Computed values

r²SCAN+rVV10 gives In2STe2 in Imm2 a first-neighbor distance r(In–S) of 2.42 angstrom and a first-neighbor distance r(In–Te) of 2.81 angstrom.
r2SCAN predicts that bandylite (BClCuH4O4) has a first-neighbor distance r(H–O) of 0.98 angstrom, a first-neighbor distance r(B–O) of 1.47 angstrom, a first-neighbor distance r(Cu–O) of 1.95 angstrom and a first-neighbor distance r(H–Cl) of 2.25 angstrom.
r2SCAN gives NiAs-type RhTe a first-neighbor distance r(Rh–Te) of 2.72 angstrom.
r2SCAN gives CuF6Ti in P-1 a first-neighbor distance r(Ti–F) of 1.83 angstrom and a first-neighbor distance r(Cu–F) of 1.92 angstrom.
r2SCAN gives Cu2LaO4 in I4_1/a a first-neighbor distance r(Cu–O) of 1.89 angstrom and a first-neighbor distance r(La–O) of 2.51 angstrom.
r2SCAN predicts that ScRh3O6 in Cmmm has a first-neighbor distance r(Rh–O) of 1.94 angstrom and a first-neighbor distance r(Sc–O) of 2.13 angstrom.
r²SCAN+rVV10 gives P4S12U in I4_1/a a first-neighbor distance r(P–S) of 1.99 angstrom and a first-neighbor distance r(U–S) of 2.82 angstrom.
r²SCAN+rVV10 gives In2GaAs3 in I-4m2 a first-neighbor distance r(Ga–As) of 2.49 angstrom and a first-neighbor distance r(In–As) of 2.61 angstrom.
r²SCAN+rVV10 gives CaPO3F·2H2O in P-1 a first-neighbor distance r(H–O) of 0.97 angstrom, a first-neighbor distance r(P–O) of 1.51 angstrom, a first-neighbor distance r(P–F) of 1.60 angstrom and a first-neighbor distance r(Ca–O) of 2.30 angstrom.
r²SCAN+rVV10 gives PbSnTe2 in R3m a first-neighbor distance r(Sn–Te) of 3.03 angstrom and a first-neighbor distance r(Pb–Te) of 3.10 angstrom.
r2SCAN predicts that AgP2O6 in Cmcm has a first-neighbor distance r(P–O) of 1.49 angstrom and a first-neighbor distance r(Ag–O) of 2.12 angstrom.
r2SCAN gives NaNbS2 in P6_3/mmc a first-neighbor distance r(Nb–S) of 2.51 angstrom and a first-neighbor distance r(Na–S) of 2.80 angstrom.